DFT results

Within transition-state theory on r2SCAN+rVV10, the reaction O-H* + Mo(MeCp)(CO)2(NO) → O-Mo(CO)2(NO)* + MeCpH (Mo(MeCp)(CO)2(NO) = dicarbonyl(methylcyclopentadienyl)(nitrosyl)molybdenum) on amorphous WO3 with 4.1 OH/nm² (model of the native oxide on W) (1.46 nm² surface unit cell, gas-phase pressure of 10 Pa) (remark: not checked against measurements; one patch of a glass that a learned potential made) is found to have an Arrhenius-form activation energy for release of the gaseous product from the surface at 250 °C of 0.54 eV, a log10 of the pre-exponential of the product desorption step in s⁻¹ at 250 °C of 17.9 and a log10 of the desorption rate constant of the gaseous product in s⁻¹ at 250 °C of 12.7.
The initial uptake of (benzene)(1,3-cyclohexadiene)ruthenium with no inhibitor on clean Cu(111) vs. methylated amorphous SiO2 as a proxy for SiOCH, with Si-CH3 and OH densities of 2.8 and 1.4 nm⁻² (10 Pa precursor partial pressure) was studied in transition-state theory on rev-vdW-DF2//r2SCAN+rVV10 (no better than guessing on published processes) (remark: this method missed its lab check on sticking probabilities; first steps on ideal surfaces, not a film's selectivity; one patch of a glass that a learned potential made; the limits are for a further step that takes 1 s or no time; the slab may have a lower form; this approach missed its lab check on selectivity; uptake on Cu(111) may be too high; uptake on SiOCH may be too low), where its lower limit of the common logarithm of the Cu(111)-to-SiOCH uptake-rate ratio at 150 °C equals 4.1, its lower limit of the common logarithm of the Cu(111)-to-SiOCH uptake-rate ratio at 250 °C equals 3.7, its lower limit of the common logarithm of the Cu(111)-to-SiOCH uptake-rate ratio at 350 °C equals 3.4, its upper bound of log_10(r_Cu(111)/r_SiOCH), r = uptake rate, at 150 °C equals 7.5, its upper bound of log_10(r_Cu(111)/r_SiOCH), r = uptake rate, at 250 °C equals 8.9 and its upper bound of log_10(r_Cu(111)/r_SiOCH), r = uptake rate, at 350 °C equals 9.9.
Within rev-vdW-DF2//r2SCAN+rVV10, the reaction O-H* + RuCp2 → O-Ru(C5H5)* + CpH (RuCp2 = bis(cyclopentadienyl)ruthenium) on hydroxylated SiO2(101) in the α-cristobalite phase with 4.9 single (Q³) silanol sites per nm² (simulation cell cross-section 1.63 nm²) (remark: not checked against measurements) is found to have a reaction energy to the adsorbed products, relative to the separated reactants of 0.40 eV, a reaction energy to the fully separated products, referenced to the separated reactants of 2.16 eV and an energy of desorption of the volatile product of 1.76 eV.
The reaction MoF4(μ-O)* + H2 → MoHF3(μ-O)* + HF on Si(100)-(2×1), with one H on each dimer atom, carrying the product of MoOF4 → MoOF4* (with new covalent bonds, with further changes of bonds) (1.18 nm² cell, gas at 10 Pa) was studied in transition-state theory on rev-vdW-DF2//r2SCAN+rVV10 (remark: not checked against measurements; a higher saddle may lie on the way; other bonds change too; the precursor's own reaction is doubtful; the saddle may be that of another motion), where its lg(r_net / s⁻¹) per site, competing pathways excluded, T = 150 °C equals -4.4, its lg(r_net / s⁻¹) per site, competing pathways excluded, T = 250 °C equals -2.7, its lg(r_net / s⁻¹) per site, competing pathways excluded, T = 350 °C equals -1.5 and its lg(r_net / s⁻¹) per site, competing pathways excluded, T = 450 °C equals -0.7.
Within r2SCAN+rVV10, the reaction [C6H5N]H* + MoO2(acac)2 → [C6H5N]MoO2(acac)* + Hacac (MoO2(acac)2 = bis(acetylacetonato)dioxomolybdenum) at a full inhibitor layer of aniline (bound by aniline + OH* → C6H6N* + H2O; 4.5 per nm²), less one molecule per cell, on amorphous Al2O3 surface with an OH density of 7.2 nm⁻² (simulation cell cross-section 1.11 nm²) (remark: not checked against measurements; crowded by its periodic images; one patch of a glass that a learned potential made; the slab has a lower form) is found to have an activation barrier from the adsorbed state of 1.59 eV.
The reaction Ru(EtCp)2 → C14H17Ru* + H* (by C-H scission; Ru(EtCp)2 = bis(ethylcyclopentadienyl)ruthenium) at a full inhibitor layer of (tert-butyl)(dimethylamino)dimethylsilane (bound by SiMe2(tBu)(NMe2) → SiC8H20N* + ½ H2; 1.9 per nm²), less one molecule per cell, on clean Ru(0001) (simulation cell cross-section 1.57 nm²) was studied in r2SCAN+rVV10 (remark: an unconfirmed saddle; the inhibitors move aside, over an unknown barrier), where its C–H distance between the reacting atoms in the transition state equals 1.56 angstrom, its H–Ru distance between the reacting atoms in the transition state equals 1.78 angstrom and its C–Ru distance between the reacting atoms in the transition state equals 2.09 angstrom.
Within r2SCAN+rVV10, the reaction [C2H5S]* + Mo(CO)6 → [C2H5S]Mo(CO)5* + CO at a full inhibitor layer of diethyl sulfide (bound by Et2S → C2H5S* + C2H5*; 2.6 per nm²) on bare Mo(110) (1.54 nm² cell) (remark: not checked against measurements; from a constrained structure, not a true saddle) is found to have a saddle-point energy relative to the isolated reactants of 0.35 eV and an activation barrier from the adsorbed state of 0.96 eV.
Within r2SCAN+rVV10, the reaction [C2H5O]* + MoO2Cl2 → Cl* + [C2H5O]MoO2Cl at a full inhibitor layer of ethanol (bound by EtOH + OH* → C2H5O* + H2O; 3.4 per nm²), less one molecule per cell, on amorphous MoO3 slab with a surface OH density of 4.1 per nm², modeling the native oxide on molybdenum (simulation cell cross-section 1.46 nm²) (remark: not checked against measurements; one patch of a glass that a learned potential made) is found to have a reaction energy to the fully separated products, referenced to the separated reactants of 0.25 eV.
MoO2Cl2 adsorbed on a full inhibitor layer of pyrrole (bound by pyrrole → C4H4N* + ½ H2; 3.9 per nm²), less one molecule per cell, on bare TiN(100) surface (simulation cell cross-section 1.78 nm²) was studied in optB88-vdW//r2SCAN+rVV10 (remark: not checked against measurements), where its energy of molecular adsorption, with negative values meaning bound equals -3.32 eV.
Within transition-state theory on r2SCAN+rVV10, the reaction Hf(NMe2)4 → Hf(NMe2)3* + NMe2* (Hf(NMe2)4 = tetrakis(dimethylamido)hafnium) at a full inhibitor layer of aniline (bound by aniline → C6H6N* + ½ H2; 3.9 per nm²), less one molecule per cell, on clean Cu(100) (1.01 nm² surface unit cell, gas-phase pressure of 10 Pa) (remark: not checked against measurements; the product can fall back, so it assumes a further step that takes 1 s; with estimated vibrations) is found to have a lg(r_net / s⁻¹) per site, competing pathways excluded, T = 150 °C of -20.7, a lg(r_net / s⁻¹) per site, competing pathways excluded, T = 250 °C of -20.3 and a lg(r_net / s⁻¹) per site, competing pathways excluded, T = 350 °C of -20.0.
The reaction Ru(acac)2(CO)2 → C12H13O6Ru* + H* (by C-H scission; Ru(acac)2(CO)2 = bis(acetylacetonato)dicarbonylruthenium) on clean Pt(111) (1.67 nm² surface unit cell, gas-phase pressure of 10 Pa) was studied in transition-state theory on rev-vdW-DF2//r2SCAN+rVV10 (remark: this method missed its lab check on sticking probabilities; assumes that the H is carried off; its electronic state is in doubt; the adsorbed molecule has a nearly broken bond), where its lg(r_net / s⁻¹) per site, competing pathways excluded, T = 150 °C equals 3.8, its lg(r_net / s⁻¹) per site, competing pathways excluded, T = 250 °C equals 4.1, its lg(r_net / s⁻¹) per site, competing pathways excluded, T = 350 °C equals 4.0 and its lg(r_net / s⁻¹) per site, competing pathways excluded, T = 450 °C equals 4.0.
The reaction O-H* + CoCp2 → O-Co(C5H5)* + CpH (CoCp2 = bis(cyclopentadienyl)cobalt) on amorphous HfO2 surface with an OH density of 6.7 nm⁻² (simulation cell cross-section 1.19 nm²) was studied in rev-vdW-DF2//r2SCAN+rVV10 (remark: r2SCAN+rVV10 missed its lab check on barriers; a spin crossing wasn't calculated; one patch of a glass that a learned potential made), where its activation barrier from the adsorbed state equals 1.47 eV and its saddle-point energy relative to the isolated reactants equals 0.58 eV.